First-principles data

1. ZrO2:Ti (Pca2₁, Ti on 12.5% of cation sites), (001)-oriented film at -2% epitaxial strain, biaxial, one Zr28Ti4O64 special quasirandom structure, uniform switching in which polar layers become spacers and vice versa: DFT (LDA) (remark: the same calculation in r2SCAN+rVV10 missed its lab check; real films switch at far lower fields) intrinsic coercive field from the maximum slope of the switching path, forward 11.3 MV/cm, intrinsic coercive field from the maximum slope of the switching path, backward 10.9 MV/cm